Cr3Fe3Ir2N2 (space group Fmmm) was studied in PBEsol (remark: doubtful), where its bulk modulus B0 equals 262 GPa. Within PET-MAD-S 1.6 (machine-learned potential), NaCdP (space group F-43m) is found to have a bulk modulus B0 of 48 GPa. Within GAM, BaCl₆MgTl₂ (space group R3̄, #148) is found to have a bulk modulus B0 of 23 GPa. CsRhS2 (space group Immm) was studied in PET-OMat-S (machine-learned potential), where its bulk modulus B0 equals 24 GPa. Within MACE-MPA-0 (machine-learned potential), HfMgO₅Si (space group Cc, #9) is found to have a bulk modulus B0 of 109 GPa. Within PBEsol, NbTi₅ (space group P6/mmm, #191) is found to have a bulk modulus B0 of 129 GPa. Within PET-OMAD-S (machine-learned potential), AgBaS₂ScSe (space group Cmcm, #63) is found to have a bulk modulus B0 of 53 GPa. Co₃VZn₂ (space group P4/mmm, #123) was studied in HSE06, where its bulk modulus B0 equals 195 GPa. CHf₈N (space group Fm3̄m, #225) was studied in SevenNet-l3i5 (machine-learned potential), where its bulk modulus B0 equals 113 GPa. Within vdW-DF3-opt2, BaHgKSb (space group F4̄3m, #216) is found to have a bulk modulus B0 of 26 GPa. MoNb₂Ni (space group P4/mmm, #123) was studied in PBEsol, where its bulk modulus B0 equals 216 GPa. chalcopyrite As₂MgSi was studied in r²SCAN, where its bulk modulus B0 equals 66 GPa. Within PBEsol, O₃PdSr (space group P6₃mc, #186) is found to have a bulk modulus B0 of 70 GPa. Within r²SCAN, CN₄Ti₂ (space group P3̄m1, #164) is found to have a bulk modulus B0 of 187 GPa. Within PBEsol, AsCuSe (space group P3̄m1, #164) is found to have a bulk modulus B0 of 75 GPa. Within AM05, CoFeSnV (space group F4̄3m, #216) is found to have a bulk modulus B0 of 206 GPa.